DFT results

formula & symmetry & system & functional & result \\
\hline
Rb$_{2}$PdF$_{2}$Br$_{2}$ & Pmm2, #25 & on the lattice of Rb2PdF2Cl2 & LAK & computed minimum vertical band gap 1.656 eV \\
Ti$_{3}$VAl$_{2}$N$_{2}$ & P3m1, #156 & - & HSE06 & computed energy band gap 0.00 eV \\